DFT results

Pt2B (Fddd), (010) surface, 4.3 Å film by DFT-PBEsol (remark: doubtful) => electronic DOS in a window of about ±0.2 eV centered on the Fermi energy 0.651 states/eV per atom
rhombohedral MgRh2BiO6 (R3), O-site F (FO) (3-fold site), 1 in 24 by SevenNet-0 (machine-learned potential) => energy of substitution -1.19 eV